{"compound": "Zn3Cu2Ir3", "space_group": "No. 71", "system": "on the lattice of Ni3Cu2Zn3", "method": "PBEsol", "density of states within about 0.2 eV of the Fermi energy [states/eV per atom]": 0.690}
{"compound": "ordered TiSi0.75Ge0.25", "space_group": "No. 10", "system": "+4.5% uniaxial strain along [100]", "method": "r2SCAN+rVV10", "density of states within about 0.2 eV of the Fermi energy [states/eV per atom]": 0.573}
{"compound": "HfIn5N6", "space_group": "No. 12", "method": "PET-OMat-S (machine-learned potential)", "remark": "without LO-TO splitting", "ω_max(Γ) [cm⁻¹]": 503}
{"compound": "ordered Cd0.2Zn0.8S0.4Se0.6", "space_group": "No. 160", "system": "+2.4% biaxial strain in the (0001) plane", "method": "M05", "calculated minimum direct energy gap [eV]": 3.092}
{"compound": "C15Bi2O15W3", "space_group": "No. 2", "system": "at 1 GPa", "method": "rVV10", "remark": "doubtful: the cell isn't fully relaxed", "calculated energy gap [eV]": 1.85}
{"compound": "Bi2Ag2CuFr3", "space_group": "No. 2", "system": "P-1 order with 67% unlike pairs", "method": "PBEsol", "calculated energy gap [eV]": 0.86}
{"compound": "Cs2CaMn2Te4", "space_group": "C2/m", "method": "PBEsol", "mean atomic volume [Å^3/atom]": 34.6}
{"compound": "TiMnAu6", "space_group": "P4/mmm", "method": "PBEsol", "density of states within about 0.2 eV of the Fermi energy [states/eV per atom]": 0.832, "spin polarization near E_F [%]": -7.73, "maximum atom-resolved spin moment [μ_B]": 4.083}
{"compound": "ordered MoS1.5Te0.5", "system": "free-standing 2D crystal", "method": "WC", "remark": "doubtful", "CBM depth below vacuum [eV]": 4.55}
{"compound": "V6MnCo", "space_group": "Cmmm", "system": "at 2.5 GPa", "method": "HISS", "mean atomic volume [Å^3/atom]": 11.8}
{"compound": "ordered In0.2Ga0.8Sb0.4As0.6", "space_group": "No. 44", "method": "TASK", "calculated energy gap [eV]": 0.49}
{"compound": "SnZrS2Se2", "space_group": "No. 156", "method": "HSE06@PBE", "calculated energy gap [eV]": 1.33}
{"compound": "SbAlO3", "space_group": "No. 160", "method": "r²SCAN", "calculated energy gap [eV]": 3.55}
{"compound": "Si2H4O2SSe", "space_group": "Pc", "system": "at 3 GPa", "method": "rVV10", "hole effective mass (harmonic mean over directions) [mₑ]": 3.175}
{"compound": "Ba2KO6Br", "space_group": "No. 148", "method": "r2SCAN50", "calculated energy gap [eV]": 7.26}
{"compound": "BiNa6K6Sb3", "space_group": "No. 8", "method": "HSE06", "calculated energy gap [eV]": 0.72}
{"compound": "ordered In0.5Ga0.5VO4", "space_group": "No. 2", "method": "r²SCAN", "mean atomic volume [Å^3/atom]": 10.5}
{"compound": "Al5Cu2Ni2Co", "space_group": "No. 99", "method": "r²SCAN", "compression modulus [GPa]": 158}
{"compound": "Fe5Si", "space_group": "No. 189", "system": "on the lattice of Ni5Si", "method": "PBEsol+DMFT", "highest long-lived on-site d-electron moment in the paramagnetic (PM) phase [μ_B]": 0.821, "maximum short-time (τ = 0) d-shell moment [μ_B]": 1.940, "quasiparticle mass enhancement": 2.092}
{"compound": "ordered Zn0.5Hg0.5S0.25Te0.75", "space_group": "No. 156", "method": "PBEsol", "lowest zone-center optical phonon frequency (negative if imaginary) [cm⁻¹]": 16.49}
{"compound": "CsBH2F2", "space_group": "No. 115", "system": "Pmm2 order with 67% unlike pairs", "method": "optB88-vdW", "hole effective mass (harmonic mean over directions) [mₑ]": 6.092}
{"compound": "In2GeS4", "space_group": "No. 119", "system": "at 2 GPa", "method": "PBEsol", "density of states within about 0.2 eV of the Fermi energy [states/eV per atom]": 0.173}
{"compound": "ordered Mo0.25W0.75S2", "space_group": "No. 44", "system": "-1% uniaxial strain along [100]", "method": "PET-OMat-S+D3(BJ) (machine-learned potential)", "strain energy [meV/atom]": 1.201, "longitudinal stress in uniaxial tension (+) or compression (−) [GPa]": -2.218}
{"compound": "LaPd4Ga", "space_group": "Cmmm", "method": "r²SCAN", "Debye temperature Θ_D from the average sound velocity [K]": 272.7}